DFT results

NbW3Mo2 (No. 123), (101) surface plane, 12.0 Å thick layer; SG4; work function 3.94 eV